DFT results

ZrCu2Na2S4 (C2/m) / SevenNet-0+D3(BJ) (machine-learned potential) / average volume per atom: 17.5 A^3/atom
Si7C (I-42m) / r2SCAN+rVV10 / average volume per atom: 17.1 A^3/atom